Compound; Symmetry; System; Functional; E_form [eV]
AlSb; I-4m2; neutral Al vacancy, under +1.6% of biaxial strain in the (001) plane, 54-atom cell, Al-rich; PBEsol; 2.5
monoclinic zinc sulfide ZnS; No. 8; neutral S-on-Zn antisite (site 5 of 5), 30-atom cell, Zn-rich growth conditions; r2SCAN; 6.4